DFT results

According to DFT-HSE06, a vacancy of N in wurtzite GaN (space group P63mc) (charge 0, spin 1/2, about Cs symmetry, nucleus: Ga with 3 N at 1.94 to 2.00 Å, 2.96 Å from the atom with the most spin) has an e²qQ/h for ⁶⁹Ga of 24.6 MHz, an asymmetry parameter η of 0.61, an integrated spin magnetization in the atom's Voronoi volume of 0.129 electrons, a net s-electron spin within the atom's projector augmented-wave sphere of 0.033 electrons, a spin-up minus spin-down p occupation in the atom's PAW sphere of 0.039 electrons and a d-projected spin magnetization within the atom's PAW sphere of 0.007 electrons.
At the r²SCAN on HSE06 geometries level, a vacancy of In in InGaZnO4 (space group P2/m) (Ga and Zn ordered in rows, charge -2, spin 1/2, on the In site with 6 O at a mean 2.19 Å, about Cs symmetry, nucleus: Ga with 5 O at 1.86 to 2.21 Å, 4.62 Å from the atom with the most spin, mean of 2 alike) shows an e²qQ/h for ⁶⁹Ga of -10.4 MHz and an integrated spin magnetization in the atom's Voronoi volume of 0.000 electrons.
According to DD-PBE0 on HSE06 geometries, C substituting for O in monoclinic Ga2O3 (charge +1, spin 1/2, on the O site with 3 Ga at a mean 1.87 Å, about Cs symmetry, nucleus: Ga with 5 O at 1.91 to 2.10 Å and 1 C at 2.27 Å, 2.27 Å from the atom with the most spin) (remark: this charge is never the stable one; the sign means little, as η is near 1) has an e²qQ/h for ⁶⁹Ga of 11.8 MHz.